First-principles data

Within r2SCAN, the Pb_Sc defect (site 2 of 3) in Sc3InAl2N6 [Pm] (substitution level 1/12) is found to have a net spin moment of the cell of 1 μB and a largest spin moment on one atom of 0.181 μB. The Sn_Sb defect (next to 1 Al and 3 In) in InAlAsSb [R3m] (substitution level 1/8) was studied in PBEsol (remark: doubtful: the moment doesn't fit the electron count, so bands are partly filled on this k-mesh), where its net spin moment of the cell equals 0.630 μB and its largest spin moment on one atom equals 0.087 μB. Within N12, the Pt_Au defect in NiAu2 [I4/mmm] (substitution level 1/18) (remark: doubtful) is found to have a net spin moment of the cell of 0.011 μB. Within TM, the Ge_Bi defect in CaBiS2Cl [C2/m] (substitution level 1/6) is found to have a net spin moment of the cell of 1 μB and a largest spin moment on one atom of 0.261 μB.